First-principles data

Task: estimate the PBE0-D3(BJ)//ωB97X-D3(BJ) result for the gas-phase dissociative electron attachment e⁻ + GeMe3(NC4H8) → GeMe2(NC4H8)⁻ + CH3 (ligand: pyrrolidino) (remark: not checked against measurements).
Answer: thermochemical reaction threshold ΔE(0 K) 1.96 eV

Q: What does transition-state theory on rev-vdW-DF2//r2SCAN+rVV10 give for the etch step (*N)2SiF2 + H2O(g) → (*N)SiF2(OH) + *NH (H2O breaking the Si-N back bond; once the site has reacted with 1 HF; the site also has a dative bond to *NH2) on β-Si$_{3}$N$_{4}$(0001) surface with 6.0 NH$_{2}$ and 6.0 NH groups per nm² (1.50 nm² supercell) (remark: r2SCAN+rVV10 missed its lab check on barriers; a higher saddle may lie on the way)?
A: The log10 of the rate per empty site in s⁻¹ for gas-phase reactant at 1 Torr crossing the barrier at 25 °C is -6.3, the log10 of the rate per empty site in s⁻¹ for gas-phase reactant at 1 Torr crossing the barrier at 250 °C is -3.0, the log10 of the rate per empty site in s⁻¹ for gas-phase reactant at 1 Torr crossing the barrier at 600 °C is -1.2, the base-10 logarithm of the forward rate constant in s⁻¹ at 25 °C, with the adsorbed state as the initial state is -3.8, the base-10 logarithm of the forward rate constant in s⁻¹ at 250 °C, with the adsorbed state as the initial state is 2.9 and the base-10 logarithm of the forward rate constant in s⁻¹ at 600 °C, with the adsorbed state as the initial state is 6.4.

Task: estimate the r2SCAN-D4//ωB97X-D3(BJ) result for the gas-phase reaction SiCl(CH3)3 + Si(O)(OSiH3)2 → Si(CH3)3(OSiCl(OSiH3)2) (second reactant: a molecular model of a silanone, which is an Si=O; surface modeled: silica) (remark: not checked against measurements).
Answer: ΔH of reaction at 298 K -302.8 kJ/mol

Q: What does r2SCAN+rVV10 give for Hf$_{0.5}$Zr$_{0.5}$O$_{2}$:Ta,N (P21/c monoclinic) with 3.12% cation-site Ta and 1.56% anion-site N (σ = 0, single SQS configuration, Zr$_{16}$Hf$_{15}$TaO$_{63}$N)?
A: The effective coordination number of Ta is 6.6, the mean bond length around Ta is 2.063 angstrom, the effective coordination number of Hf is 6.7, the mean bond length around Hf is 2.128 angstrom, the effective coordination number of Zr is 6.7 and the mean bond length around Zr is 2.140 angstrom.

Q: What does r2SCAN+rVV10 give for single Al adatom on a free-standing pristine 1T-PtSe$_{2}$ monolayer (adsorbed state, relaxed) (remark: the spin state depends on the k-mesh)?
A: The Hirshfeld moment on Al is 0.04 μ_B and the spin moment of the whole cell (N↑ − N↓) is 1 μ_B.

Task: estimate the HSE06 on r2SCAN geometries result for an O atom (bonded to 1 In, 1 Ga and 1 Zn at 1.82 to 2.06 Å) in InGaZnO$_{4}$ (amorphous, quench rate = 270 K/ps) (non-defective cell, melt-quench realization 5) (remark: such values missed their lab check; a learned potential made the glass).
Answer: ¹⁷O quadrupole coupling C_Q (eQV_zz/h) 6.45 MHz

Q: What does PBEsol ΔSCF on r2SCAN+rVV10 geometries give for a surface Si atom (bonded to 4 Ni and Si, and to F of the adsorbate; 0.1 Å above the adsorbate-free surface's top heavy atom) beside reacted HF (split into F (on Si) and H (on Si)) on clean NiSi(010) surface (indexed in Pnma with b as the shortest axis) (θ = 0.89 nm⁻²) (remark: its lab check passed, but had no case like this; the thin slab distorts; the surface is metastable, as it has a lower form; other products may be lower)?
A: The binding energy E$_{b}$ of the silicon 2p3/2 level with respect to the Fermi energy after calibration to one experimental line is 100.19 eV and the Si 2p3/2 core-level shift with respect to the substrate line is 0.43 eV.

Task: estimate the HSE06 on r2SCAN geometries result for the Frank partial of vacancy type in BP (F$\bar{4}$3m) (Burgers vector 1/3⟨111⟩, line along ⟨110⟩, fault plane (111), core structure: 5/7 ring, with every atom fourfold, dipole array with cores 13 Å apart) (remark: this method missed its lab check; the cell has little or no gap, so it may not be converged; an electronic state is unsure).
Answer: highest occupied level relative to the bulk VBM, over both cores (bulk band gap 1.96 eV) 0.55 eV and E$_{LUMO}$ − E$_{VBM}$(bulk), lowest over both cores (bulk E$_{g}$ = 1.96 eV) 0.88 eV